1. cleavage of adsorbed CH3CCH into adsorbed CH3CC and one H adatom on the Si-terminated (021) face of TiSi2 in the C49 structure (lattice constants ordered a < c < b): RPBE//rev-vdW-DF2 activation barrier from the adsorbed reactant 0.63 eV, energy of the transition state relative to the gas-phase reactant -0.77 eV
2. CH3C(ads) → CH3(ads) + C(ads) on Ru(0001): RPBE//rev-vdW-DF2 (remark: a stray imaginary mode, so a lower structure may lie near) activation barrier from the adsorbed reactant 1.55 eV